Calculated properties

Calculations on a Ge vacancy with added 2 H near the interface of pseudomorphic Si0.5Ge0.5 on Si(001) (in the Si0.5Ge0.5, 3.5 Å away from interface 1) with TASK (remark: one site in one model; the same calculation in HSE06 missed its lab check) yield a 0/-1 trap level above the Si0.5Ge0.5 valence band edge of 0.32 eV and a -1/-2 trap level above the Si0.5Ge0.5 valence band edge of 0.71 eV. Calculations on an O vacancy with added NH near the interface of SiO2 on Si0.5Ge0.5(001) strained to Si (0.3 Å into the Si0.5Ge0.5 from interface 1) with HSE (remark: one site in one model; one charge is only metastable; the passivant doesn't stay bonded at the defect; its rebonding leaves an atom further out short of a bond; this method missed its lab check) yield a 0/-1 trap level above the Si0.5Ge0.5 valence band edge of 3.44 eV and a 0/-2 trap level above the Si0.5Ge0.5 valence band edge of 2.01 eV. Calculations on a Si dangling bond (backed by two Si and one Ge) with N in place of the Si near the interface of HfO2/SiO2 on Si0.5Ge0.5(001) strained to Si (0.6 Å into the Si0.5Ge0.5 from interface 1, the upper (001) face of Si0.5Ge0.5 against SiO2) with r²SCAN (remark: one site in one model; one charge is only metastable; the same calculation in HSE06 missed its lab check) yield a -1/-2 trap level above the Si0.5Ge0.5 valence band edge of 0.55 eV.